First-principles data

DD-PBE0 on HSE06 geometries predicts that C on Al's site next to Zn on Al's site in alpha-Al2O3 (R-3c) (charge +2, spin 1, about C1 symmetry, nucleus: Zn with 5 O at 1.92 to 2.12 Å, part of the defect, 1.96 Å from the atom with the most spin) (remark: the isotropic part lacks core polarization) has an a_iso(⁶⁷Zn) of -8.05 MHz and a ⁶⁷Zn dipolar hyperfine coupling T (A∥ = a_iso + 2T) of 1.37 MHz.